Mg2AgBi [No. 123] was studied in r2SCAN, where its density of states at the Fermi energy equals 0.36 per eV per atom.
Within r2SCAN, Y2MnNi2 [No. 71] is found to have a density of states at the Fermi energy of 0.78 per eV per atom.
Zr2CoH5 [No. 130] was studied in r2SCAN, where its density of states at the Fermi energy equals 0.21 per eV per atom.
Cr4Fe [No. 12] was studied in r2SCAN, where its density of states at the Fermi energy equals 0.067 per eV per atom.
Within r2SCAN, Ti2Pd [No. 63] is found to have a density of states at the Fermi energy of 0.80 per eV per atom.
Zr6CoSe2 [No. 189] was studied in r2SCAN, where its density of states at the Fermi energy equals 0.54 per eV per atom.
Within r2SCAN, La2RuSn2 [No. 12] is found to have a density of states at the Fermi energy of 0.69 per eV per atom.
Within r2SCAN, LaMgAgGa [No. 216] is found to have a density of states at the Fermi energy of 0.41 per eV per atom.
Ca4Ag5Au2 [No. 10] was studied in r2SCAN, where its density of states at the Fermi energy equals 0.35 per eV per atom.
Within r2SCAN, Ba2Zn3In4Sn [No. 115] is found to have a density of states at the Fermi energy of 0.37 per eV per atom.
Within r2SCAN, Li3Cu4SnO8 [No. 12] is found to have a density of states at the Fermi energy of 0.11 per eV per atom.
Mg5AgIn2 [No. 44] was studied in r2SCAN, where its density of states at the Fermi energy equals 0.30 per eV per atom.
Pd3Sn2 [No. 72] was studied in r2SCAN, where its density of states at the Fermi energy equals 0.41 per eV per atom.
Sr2GaZrS5 [No. 36] was studied in r2SCAN, where its density of states at the Fermi energy equals 0.22 per eV per atom.
Sc4IrBi2 [No. 140] was studied in r2SCAN, where its density of states at the Fermi energy equals 0.33 per eV per atom.
Within r2SCAN, CoRuS4 [No. 14] is found to have a density of states at the Fermi energy of 0.073 per eV per atom.
YbCrMnP2 [No. 119] was studied in r2SCAN, where its density of states at the Fermi energy equals 0.66 per eV per atom.
Within r2SCAN, Sc5Pd6In [Immm] is found to have a density of states at the Fermi energy of 0.56 per eV per atom.
Rh2HfGe [Cmcm] was studied in r2SCAN, where its density of states at the Fermi energy equals 0.50 per eV per atom.
Within r2SCAN, SrNi2Si2 [Cmcm] is found to have a density of states at the Fermi energy of 0.35 per eV per atom.
TiMn6Sn6 [No. 191] was studied in r2SCAN, where its density of states at the Fermi energy equals 0.85 per eV per atom.
Within r2SCAN, CaNiPdGa2 [No. 119] is found to have a density of states at the Fermi energy of 0.52 per eV per atom.
Within r2SCAN, CaScAu2Ga2 [No. 164] is found to have a density of states at the Fermi energy of 0.37 per eV per atom.
Within r2SCAN, MgAg7Zn2Sb2 [No. 65] is found to have a density of states at the Fermi energy of 0.28 per eV per atom.